Simulation summary

indium aluminum phosphide In2Al5P7 (No. 160) by GGA-PBE (remark: doubtful: it includes the strain energy of another functional's geometry) -> enthalpy of formation -0.49 eV per atom
ordered HgS0.75Se0.25 (No. 156) by B3LYP (remark: doubtful: the run may have ended in a false, metastable or unconverged electronic or spin state) -> calculated electronic band gap 0.00 eV
Cd2Hg2SeTe3 (No. 160), (0001) plane strained biaxially by +1.5% by r²SCAN -> cell volume per atom 34.4 Å3/atom
Au2Ga3AlP6 (Cm) by r²SCAN (remark: doubtful: it includes the strain energy of another functional's geometry) -> enthalpy of formation -0.24 eV per atom